According to r²SCAN+U+rVV10, Al2VBr8 [No. 15] has a V/N of 29.9 A^3/atom.
At the HSE level, KPuH2Br8 [No. 2] shows a computed minimum direct band gap of 1.57 eV.